| formula | space group | system | functional | remark | result |
|---|---|---|---|---|---|
| Mo | Im-3m | Mn-O pair (Mn on Mo's site and interstitial O), 108-site supercell, 3.90 Å apart, sharing 1 host neighbour, O beside 6 Mo | PBEsol on rescaled r2SCAN geometries | not checked against measurements; the functionals find different magnetic states | binding energy (positive if they attract) 0.040 eV |
| copper | Fm3̄m, cubic | pair of substitutional nickel (replacing copper) and interstitial nitrogen atoms, 108-site supercell | RPBE on rescaled r2SCAN geometries | not checked against measurements | binding energy (of the most stable configuration found, positive if they attract) 0.329 eV |
| NiSi | Pnma | H-O pair (interstitial H and O off-centre on a vacant Ni site), MnP type structure, 96-site supercell | PBEsol on rescaled r2SCAN geometries | not checked against measurements; may include binding to the vacancy beside O | binding energy (of the most stable configuration found, positive if they attract) 0.398 eV |
| single Sr atom on freestanding 1T-HfS₂ monolayer with two S vacancies at nearest sites on opposite faces | - | - | HSE06+rVV10 on r2SCAN+rVV10 geometries | the same calculation in r2SCAN+rVV10 missed its lab check | binding energy (at its deepest site, against the free atom, positive if bound) 3.25 eV; energy relative to the free atom (at the transition state for passing through) -1.07 eV; energy relative to an adatom on the pristine sheet (at its deepest site) 0.07 eV; energy relative to an adatom on the pristine sheet (at the transition state for passing through) 2.25 eV |
| aluminum | Fm3̄m, cubic | pair of substitutional Mn and Ti atoms on the Al sublattice, 108-site supercell, 3.92 Å apart, on lattice sites 3.99 Å apart, sharing 4 host neighbours | r2SCAN | this method missed its lab check on indium's pairs in Cu and Ag; may not be converged with the k-mesh | binding energy (positive if they attract) 0.039 eV |
| single Sr atom on freestanding 1H-phase WS₂ monolayer with both S atoms removed from each of two neighbouring columns | - | - | RPBE on r2SCAN+rVV10 geometries | the same calculation in r2SCAN+rVV10 missed its lab check | binding energy (at its deepest site, against the free atom, positive if bound) 2.98 eV; energy relative to the free atom (at the transition state for passing through) 2.63 eV; energy relative to an adatom on the pristine sheet (at its deepest site) -2.75 eV; energy relative to an adatom on the pristine sheet (at the transition state for passing through) 2.86 eV |
| Ru | P6_3/mmc | Ti-Cl pair (Ti on Ru's site and Cl off-centre on a vacant Ru site), 96-site supercell, pair separation 3.71 Å, lattice-site separation 4.27 Å, 3 common host neighbors, Cl coordinated by 3 Ru | r2SCAN | this method missed its lab check on indium's pairs in Cu and Ag; may include binding to the vacancy beside Cl | binding energy (positive if they attract) -0.031 eV |
| one In atom on free-standing monolayer 1T-SnS2 with two S vacancies, one in each face and as close as they can be | - | - | RPBE on r2SCAN+rVV10 geometries | the same calculation in r2SCAN+rVV10 missed its lab check; a lower state that displaces an atom of the sheet isn't counted | binding energy (at its deepest site, against the free atom, positive if bound) 1.72 eV; energy relative to an adatom on the pristine sheet (at its deepest site) 0.07 eV |
| rhodium | Fm3̄m, cubic | pair of substitutional copper (replacing rhodium) and interstitial oxygen atoms, 108-site supercell, 1.84 Å apart, sharing no host neighbours, O beside 3 Rh | r2SCAN | not checked against measurements | binding energy (positive if they attract) 0.344 eV |
| Ir | Fm-3m | O-S pair (O off-centre on a vacant Ir site and S off-centre on a vacant Ir site), 108-site supercell, 2.73 Å apart, on lattice sites 2.72 Å apart, sharing no host neighbours, O beside 3 Ir, S beside 3 Ir | r2SCAN | this method missed its lab check on indium's pairs in Cu and Ag; may include binding to the vacancies beside the guests | binding energy (positive if they attract) 0.848 eV |
| one Zn atom on free-standing monolayer 1H-MoTe2 with one Te vacancy in the upper face | - | - | r2SCAN+rVV10 | this method missed its lab check | binding energy (at its deepest site, against the free atom, positive if bound) 1.86 eV; energy relative to the free atom (at the transition state for passing through) 0.97 eV; energy relative to bulk Zn (at its deepest site) -0.18 eV; energy relative to bulk Zn (at the transition state for passing through) 2.66 eV; energy relative to an adatom on the pristine sheet (at its deepest site) -1.65 eV; energy relative to an adatom on the pristine sheet (at the transition state for passing through) 1.18 eV |
| one Si atom on free-standing monolayer 1H-WS2 with two S vacancies, one in each face and as close as they can be | - | - | RPBE-D3(0) on r2SCAN+rVV10 geometries | barely checked against measurements | binding energy (at its deepest site, against the free atom, positive if bound) 3.52 eV; energy relative to an adatom on the pristine sheet (at its deepest site) -2.11 eV |
| Sr adatom on free-standing graphene with a F-passivated six-atom pore (one ring missing), one F on each of the 6 rim atoms | - | - | HSE06+rVV10 on r2SCAN+rVV10 geometries | the same calculation in r2SCAN+rVV10 missed its lab check; a lower state that displaces an atom of the sheet isn't counted | binding energy (at its deepest site, against the free atom, positive if bound) 1.15 eV; energy relative to an adatom on the pristine sheet (at its deepest site) -0.14 eV |
| lone lead adatom on suspended monolayer 1H-WSe₂ with one oxygen dopant replacing an Se atom of the upper face | - | - | rev-vdW-DF2 on r2SCAN+rVV10 geometries | the same calculation in r2SCAN+rVV10 missed its lab check | binding energy (at its deepest site, against the free atom, positive if bound) 1.11 eV; energy relative to the free atom (at the transition state for passing through) 4.66 eV; energy relative to an adatom on the pristine sheet (at its deepest site) -0.17 eV; energy relative to an adatom on the pristine sheet (at the transition state for passing through) 5.60 eV |
| lone cadmium adatom on suspended monolayer 1H-WS₂ with one oxygen dopant replacing an S atom of the upper face | - | - | RPBE on r2SCAN+rVV10 geometries | the same calculation in r2SCAN+rVV10 missed its lab check | binding energy (at its deepest site, against the free atom, positive if bound) -0.23 eV; energy relative to the free atom (at the transition state for passing through) 9.48 eV; energy relative to an adatom on the pristine sheet (at its deepest site) 0.08 eV; energy relative to an adatom on the pristine sheet (at the transition state for passing through) 9.33 eV |
| one Nb atom on free-standing monolayer GaSe with one Se vacancy in the upper face | - | - | RPBE on r2SCAN+rVV10 geometries | the same calculation in r2SCAN+rVV10 missed its lab check | binding energy (at its deepest site, against the free atom, positive if bound) 5.23 eV; energy relative to the free atom (at the transition state for passing through) -1.71 eV; energy relative to an adatom on the pristine sheet (at its deepest site) -4.17 eV; energy relative to an adatom on the pristine sheet (at the transition state for passing through) -0.65 eV |
| single Cs atom on free-standing ML h-BN with an N-rich 5-7 tilt grain boundary (N-N bonds, misorientation 21.8°) | - | - | RPBE on r2SCAN+rVV10 geometries | the same calculation in r2SCAN+rVV10 missed its lab check | binding energy (at its deepest site, against the free atom, positive if bound) 0.19 eV; energy relative to the free atom (at the transition state for passing through) 8.83 eV; energy relative to an adatom on the pristine sheet (at its deepest site) -0.29 eV; energy relative to an adatom on the pristine sheet (at the transition state for passing through) 8.73 eV |
| NiAl | Pm-3m | H-O pair (interstitial H and O off-centre on a vacant Ni site), CsCl type structure, 108-site supercell | PBEsol on rescaled r2SCAN geometries | not checked against measurements; the lone H has another site of nearly the same energy; may include binding to the vacancy beside O | binding energy (of the most stable configuration found, positive if they attract) 0.358 eV |
| copper dialuminide | I4/mcm, tetragonal | pair of substitutional titanium (replacing aluminum) and interstitial nitrogen atoms, θ phase structure, 96-site supercell, 4.54 Å apart, sharing no host neighbours, N beside 4 Al | RPBE on rescaled r2SCAN geometries | not checked against measurements | binding energy (positive if they attract) 0.074 eV |
| isolated In atom on suspended defect-free single-layer 2H-WSe₂, strained 6% biaxially in tension | - | - | r2SCAN+rVV10 | this method missed its lab check | binding energy (at its deepest site, against the free atom, positive if bound) 1.68 eV; energy relative to the free atom (at the transition state for passing through) 1.11 eV; energy relative to bulk In (at its deepest site) 0.96 eV; energy relative to bulk In (at the transition state for passing through) 3.76 eV |
| single Ca atom on freestanding 1T-PtS₂ monolayer with two S vacancies at nearest sites on opposite faces | - | - | HSE06+rVV10 on r2SCAN+rVV10 geometries | the same calculation in r2SCAN+rVV10 missed its lab check; the empty opening is metastable | binding energy (at its deepest site, against the free atom, positive if bound) 5.11 eV; energy relative to the free atom (at the transition state for passing through) -2.70 eV; energy relative to an adatom on the pristine sheet (at its deepest site) -2.23 eV; energy relative to an adatom on the pristine sheet (at the transition state for passing through) 0.18 eV |
| single Sc atom on freestanding GaS monolayer with one S vacancy in the top S layer | - | - | rev-vdW-DF2 on r2SCAN+rVV10 geometries | the same calculation in r2SCAN+rVV10 missed its lab check; a lower state that displaces an atom of the sheet isn't counted | binding energy (at its deepest site, against the free atom, positive if bound) 3.63 eV; energy relative to an adatom on the pristine sheet (at its deepest site) -2.24 eV |
| one H atom interacting with a free-standing 1H-MoS₂ monolayer containing one V_S on its top face | - | - | rev-vdW-DF2 on r2SCAN+rVV10 geometries | barely checked against measurements | binding energy (at its deepest site, against the free atom, positive if bound) 2.65 eV; energy relative to ½ H2 (at its deepest site) -0.23 eV; energy relative to an adatom on the pristine sheet (at its deepest site) -1.87 eV |
| one Ta atom on free-standing monolayer 1H-MoS2 with two S vacancies, one in each face and as close as they can be, at 6% biaxial tension | - | - | r2SCAN+rVV10 | this method missed its lab check | binding energy (at its deepest site, against the free atom, positive if bound) 8.11 eV; energy relative to the free atom (at the transition state for passing through) -6.80 eV; energy relative to bulk Ta (at its deepest site) 0.19 eV; energy relative to bulk Ta (at the transition state for passing through) 1.50 eV; energy relative to an adatom on the pristine sheet (at its deepest site) -1.75 eV; energy relative to an adatom on the pristine sheet (at the transition state for passing through) -0.44 eV |